DFT results

1. Fe2Ni3 (space group C2/m): r2SCAN volume per atom 11.0 A^3/atom
2. ZrAg4O5 (space group C2/m): r2SCAN volume per atom 15.5 A^3/atom
3. Ir4Cu4BiBa7O24 (space group P-1): r2SCAN+U volume per atom 13.4 A^3/atom
4. Ni6Cu3Ga2Si (space group P-3m1): r2SCAN volume per atom 11.2 A^3/atom